GGA-PBE run on La2Mn3Al9 in Cmcm finished: volume = 18.1 Å³ per atom